Calculated properties

[LDA] ordered Sn0.5625Si0.4375 (Cm): bulk modulus = 63 GPa